DFT results

[r2SCAN meta-GGA] triclinic K2Ca4Si8O21 (space group P-1), neutral vacancy on the Ca sublattice (V_{Ca}), Ca-rich chemical potentials: formation energy = 11.26 eV
[r2SCAN meta-GGA] CuAu-type NiPt, neutral vacancy on the Ni sublattice (V_{Ni}), Ni-rich chemical potentials: formation energy = 1.06 eV
[r2SCAN meta-GGA] cubic Sr2CuVO6 (space group Fm-3m), neutral vacancy on the O sublattice (v_{O}), O-rich chemical potentials: formation energy = 0.58 eV
[r2SCAN meta-GGA] monoclinic CaNd3Ru4O12 (space group Pm), neutral vacancy on the O sublattice (V_{O}), O-rich chemical potentials: formation energy = 4.12 eV
[HSE06 hybrid DFT] calcite-type GaBO3, neutral vacancy on the O sublattice (V_{O}), O-rich chemical potentials: formation energy = 6.21 eV
[r2SCAN+U] YVO4 (space group I41/amd), neutral O vacancy, O-rich: formation energy = 5.66 eV
[r2SCAN meta-GGA] monoclinic RuBe2H6 (space group C2/m), neutral vacancy on the Ru sublattice (V_{Ru}), Ru-rich chemical potentials: formation energy = 2.03 eV
[r2SCAN meta-GGA] tetragonal LiBe2BO4 (space group I-42m), neutral vacancy on the O sublattice (V_{O}), O-rich chemical potentials: formation energy = 7.55 eV
[r2SCAN meta-GGA] rhombohedral ScZrN2 (space group R-3m), neutral vacancy on the N sublattice (V_{N}), N-rich chemical potentials: formation energy = 4.24 eV
[r2SCAN+rVV10] 3R-MoSe2 (space group R3m), neutral vacancy on the Se sublattice (V_{Se}), Se-rich chemical potentials: formation energy = 3.01 eV
[r2SCAN meta-GGA] rhombohedral TiVC2 (space group R-3m), neutral vacancy on the vanadium sublattice (v_{V}), V-rich chemical potentials (remark: sensitive to the supercell): formation energy = 5.12 eV
[r2SCAN+rVV10] orthorhombic IrOsSbTeS2 (space group Pca2_1), neutral vacancy on the Te sublattice (V_{Te}), Te-rich chemical potentials: formation energy = 4.48 eV